Q: What does r2SCAN give for the (13-1) surface of diopside (CaMgSi2O6) (space group C2/c)?
A: The γ_surf is 1.22 J m-2.

Q: What does r²SCAN+rVV10 give for a Na3SbS3(201) slab (space group P213)?
A: The γ_surf is 0.43 J m-2.

Q: What does r2SCAN give for a CaMg8(211) slab (space group I4/mmm)?
A: The γ_surf is 0.72 J m-2.

Q: What does r²SCAN+rVV10 give for a Ho3GaS6(131) slab (space group Cmc21)?
A: The γ_surf is 0.86 J m-2.

Q: What does r2SCAN give for a Sr5Si2N6(112) slab (space group C2/c)?
A: The γ_surf is 1.02 J m-2.

Q: What does r2SCAN give for a Mo3Os2C(211) slab (space group P4132)?
A: The γ_surf is 2.99 J m-2.

Q: What does r²SCAN+rVV10 give for the (110) surface of HgIn2S4 (space group Fd-3m) (remark: may be polar)?
A: The γ_surf is 0.63 J m-2.

Task: estimate the r2SCAN result for a Zr12Tl3Sn(012) slab (space group Pmmm).
Answer: γ_surf 1.73 J m-2